First-principles data

optB86b-vdW+U predicts that In$_{2}$MnTeO$_{8}$ (Cmmm) has a largest spin moment on one atom of 3.164 μB.